At the MS-PBEl level, the (101) surface plane of Al1 Cr1 Cu1 (P4/nmm) (8.3-Å-thick slab) (remark: doubtful: it includes the strain energy of another functional's geometry) shows a surface energy σ of 2.30 J/m^2.

According to HSE12s, the (110) surface plane of Ga2 Mn1 Pd1 (P4/mmm) (7.9-Å-thick slab) (remark: doubtful: it includes the strain energy of another functional's geometry) has a surface energy σ of 0.78 J/m^2.

At the r2SCAN level, the (001) surface of Rb2CuCl2Br2 (Cmce) (7.1 Å film) shows a surface energy σ of 0.15 J/m^2.

According to PET-OMat-S (machine-learned potential), the (0001) surface plane of Au2 Ca1 Pd3 (R-3m) (7.0-Å-thick slab) has a surface energy σ of 0.94 J/m^2.

According to PET-OMat-S (machine-learned potential), the (001) surface plane of Fe2 Mn1 (Fmmm) (17.9-Å-thick slab) has a surface energy σ of 2.49 J/m^2.

According to LDA+SOC, the (110) surface plane of Co1 In2 Sc3 (P4/mmm) (4.5-Å-thick slab) (remark: doubtful: it includes the strain energy of another functional's geometry) has a surface energy σ of 1.32 J/m^2.

According to HSE06, the (10-11) surface plane of Ag2 Ti1 (P6/mmm) (6.7-Å-thick slab) (remark: doubtful: it includes the strain energy of another functional's geometry) has a surface energy σ of 1.17 J/m^2.

According to r2SCAN, the (0001) surface of Fe6ZrGe4 (R-3m) (19.7 Å film) (remark: not the ground state) has a surface energy σ of 1.52 J/m^2.

According to PET-OMAD-S (machine-learned potential), the (010) surface plane of C2 K1 Na1 (Pnma) (13.6-Å-thick slab) has a surface energy σ of 0.43 J/m^2.

At the HSE06 level, the (100) surface plane of Ge1 Ta2 (Pnma) (6.8-Å-thick slab) (remark: doubtful: it includes the strain energy of another functional's geometry) shows a surface energy σ of 3.14 J/m^2.

At the LDA level, the (100) surface plane of Hf1 S4 Ti1 (P21) (11.6-Å-thick slab) (remark: doubtful: it includes the strain energy of another functional's geometry) shows a surface energy σ of 0.73 J/m^2.

At the r2SCAN level, the (001) surface plane of Co1 Pd2 (I4/mmm) (11.1-Å-thick slab) shows a surface energy σ of 1.43 J/m^2.

At the r2SCAN level, the (101) surface plane of Ag1 Ba4 In1 (P4/mmm) (15.9-Å-thick slab) shows a surface energy σ of 0.49 J/m^2.

At the HSE06 level, the (010) surface plane of Ag3 F2 Se1 (Immm) (7.7-Å-thick slab) (remark: doubtful: it includes the strain energy of another functional's geometry) shows a surface energy σ of 0.21 J/m^2.

At the HSE12s level, the (10-10) surface plane of Al1 Ga2 Rh4 Y1 (R-3m) (6.2-Å-thick slab) (remark: doubtful: it includes the strain energy of another functional's geometry) shows a surface energy σ of 1.83 J/m^2.

At the r²SCAN+D3(BJ)-ATM level, the (001) surface of Pd4Au3 (Immm) (9.9 Å film) (remark: doubtful: it includes the strain energy of another functional's geometry) shows a surface energy σ of 1.85 J/m^2.